B3 MgO(110) slab, 6.5-Å-thick slab by HSE06@PBE => computed E$_{g}$ (direct) 4.641 eV; vs measured: bulk MgO (rock-salt, Fm-3m): band gap = 7.8 eV (approximate)
trigonal Sn$_{2}$AuPd(11-20) slab (space group #164), 8.3-Å-thick slab by DFT (PBE) => E$_{vac}$ − E$_{F}$ 4.46 eV